Formula	Space group	System	Method	Result
Cu2HgBr4	I-42m	-	r2SCAN	unit cell dimension a 5.650 Å; c lattice constant 12.09 Å
Cr (chromium)	-	(111)-cut slab, ca. 11 Å thick	PBEsol	density of states N(E) averaged over approximately EF ± 0.2 eV 1.005 states/eV per atom